Formula; Space group; Case; Functional; Result
InSb5Al2N8; I-4m2; on the lattice of InGa5Al2N8; PBEsol; average DOS within approximately ±0.4 eV of the Fermi level 0.289 states/eV per atom
C14 W₂Ni₃Si; -; -1% uniaxial strain along [0001]; r2SCAN+rVV10; "average DOS within approximately ±0.4 eV of the Fermi level 0.855 states/eV per atom; E(ε) − E(0) 1.751 meV/atom; uniaxial tensile stress (negative in compression) -4.802 GPa"
trigonal Mo₃ReS₆Se₂; #156; -; LDA; average DOS within approximately ±0.4 eV of the Fermi level 0.216 states/eV per atom
monoclinic Co₃Ni₂Si₁₀; #12; -; LDA; "average DOS within approximately ±0.4 eV of the Fermi level 0.205 states/eV per atom; Voigt–Reuss–Hill shear modulus 85.35 GPa; VRH Young's modulus 223.6 GPa"